Calculated properties

At the revPBE level, Hg4SeS3 [P-43m] (remark: doubtful: it includes the strain energy of another functional's geometry) shows a mixing enthalpy with respect to F-43m HgSe and F-43m HgS of 4.309 meV per atom. At the DFT-LDA level, Hg4Se3S [P-43m] shows a mixing enthalpy with respect to F-43m HgSe and F-43m HgS of 3.535 meV per atom.